alpha-GeTe (No. 160), substitutional vanadium impurity at the Ge site
functional: DFT-HSE06
remark: this method missed its lab check
only stable charge: 0.00 e